{"compound": "monoclinic HfMoO5", "space_group": "Pm", "system": "+1.5% uniaxial strain parallel to [100]", "method": "PET-OMAD-S+D3(BJ) (machine-learned potential)", "volume [Å³/atom]": 13.3}
{"compound": "cubic TiPtAl2", "space_group": "Fm-3m", "system": "+1% uniaxial strain parallel to [110]", "method": "AM05", "magnetic moment [μB/atom]": 0.49}
{"compound": "monoclinic GeSiO4", "space_group": "C2", "system": "+4.5% biaxial strain in (001), no Poisson relaxation", "method": "HSE06@PBE", "calculated band gap [eV]": 5.90}
{"compound": "tetragonal Na4CaTe2Cl2", "space_group": "I4/mmm", "method": "PBE", "formation energy [eV/atom]": -1.37}
{"compound": "monoclinic Ru2IrNiSi8", "space_group": "P2/m", "method": "r²SCAN", "formation energy [eV/atom]": -0.36}
{"compound": "hexagonal GaTe", "space_group": "P63mc", "experiment": "GaTe (monoclinic, C2/m): density = 5.44 g/cm³", "method": "PBE+D3(BJ)", "density [g/cm³]": 5.471, "mean distance to the nearest neighbour [Å]": 2.560, "lattice constant a [Å]": 4.082, "lattice constant c [Å]": 33.21, "mean distance from the Te site to its 3 nearest neighbours [Å]": 2.679}
{"compound": "trigonal GaBP2", "space_group": "P3m1", "method": "PBEsol", "lattice constant a [Å]": 3.488, "lattice constant c [Å]": 5.911, "density [g/cm³]": 3.798, "mean distance to the nearest neighbour [Å]": 2.075, "shortest distance from P to its first shell of neighbours [Å]": 1.974, "longest distance from P to its first shell of neighbours [Å]": 2.335}
{"compound": "tetragonal Ho7Ni4In13", "space_group": "P4/m", "method": "PBE", "formation energy [eV/atom]": -0.39}
{"compound": "HgCl2", "system": "atomically thin sheet, fixed CdCl2 cell", "method": "PBE0@PBE", "ionization potential [eV]": 8.82}
{"compound": "trigonal Ge2SbAsTe5", "space_group": "P3m1", "system": "-1.6% uniaxial strain parallel to [1-100]", "method": "HSE06@PBE", "remark": "doubtful: the step to a band edge, which was taken from another method's bands, may not hold here", "calculated band gap [eV]": 0.30}
{"compound": "ε-Cu3Sn", "space_group": "Pmmn", "method": "PBEsol", "longest distance from Sn to its first shell of neighbours [Å]": 2.752}
{"compound": "monoclinic Ge2SiN4", "space_group": "Pm", "system": "+2% equibiaxial strain in (001)", "method": "PBE+D3(BJ)", "electron effective mass [m_e]": 0.34}